DFT results

Task: estimate the DD-PBE0 result for a single water molecule incorporated molecularly or as two hydroxyl groups in amorphous indium gallium zinc oxide (In:Ga:Zn = 1:1:4) (Fermi level at the conduction band minimum, against water vapour) (remark: a learned potential made the glass; not checked against measurements, and a related check on crystals missed; without dispersion).
Answer: standard deviation over sites beside voids of the formation energy, charge 0, intact molecule 0.42 eV